DFT results

With r2SCAN meta-GGA, we obtain for Hf0.5Zr0.5O2 (polar orthorhombic, Pca2_1) co-doped with Gd on 12.5% and Si on 6.25% of cation sites, with charge-compensating vacancies on 3.12% of the O sublattice (stress-free, one quasi-random Hf13Zr13Gd4Si2O62 cell) (remark: not checked against measurements; a more distorted form of the stress-free polar phase is lower) a mean optical dielectric constant of 4.63.

With GGA-PBEsol, we obtain for Pca2₁ ZrO2 with 6.25% Sc on cation sites and 3.12% H on anion sites (stress-free, one quasi-random Zr30Sc2O62H2 cell) (remark: not checked against measurements) a mean optical dielectric constant of 5.51.

Calculations on Hf0.75Zr0.25O2:Gd (Pca2₁, 6.25% cation-site substitution, 1.56% of O sites vacant for charge balance) (stress-free, one quasi-random Hf23Zr7Gd2O63 cell) with r2SCAN meta-GGA (remark: not checked against measurements) yield a mean optical dielectric constant of 4.73.

Calculations on N/H anion-codoped Pca21 HfO2, N on 3.12% and H on 3.12% of the anion sublattice (stress-free, Hf32O60N2H2 cell) with GGA-PBEsol (remark: not checked against measurements) yield a mean optical dielectric constant of 5.27.

Calculations on Hf0.5Zr0.5O2, tetragonal, S.G. P42/nmc, 6.25% of cation sites occupied by Sn (clamped to the polar phase's (111) plane at -2% biaxial strain, in its own lowest orientation, one quasi-random Hf15Zr15Sn2O64 cell) with r2SCAN+rVV10 (remark: not checked against measurements; the tetragonal cell is distorted, and is tetragonal only on average) yield a mean optical dielectric constant of 4.77.

With HSE06 hybrid DFT, we obtain for the tetragonal P42/nmc phase of ZrO2 with selenium on 3.12% of the anion sites (stress-free, Zr32O62Se2 cell) (remark: not checked against measurements; the tetragonal cell is distorted, and is tetragonal only on average; the cell is held, and may deform if free) a mean optical dielectric constant of 4.86.

With r2SCAN+rVV10, we obtain for t-phase HfO2 (P42/nmc) with 12.5% Ho (cation-site basis) and 3.12% compensating O vacancies (O-site basis) (stress-free, one quasi-random Hf28Ho4O62 cell) (remark: not checked against measurements; the tetragonal cell is distorted, and is tetragonal only on average; the cell is held, and may deform if free) a mean optical dielectric constant of 4.65.

With DFT-LDA, we obtain for Hf0.25Zr0.75O2:Ga (Pca2₁, 12.5% cation-site substitution, 3.12% of O sites vacant for charge balance) (stress-free, one quasi-random Zr21Hf7Ga4O62 cell) (remark: not checked against measurements; the polar phase is strongly distorted) a mean optical dielectric constant of 5.23.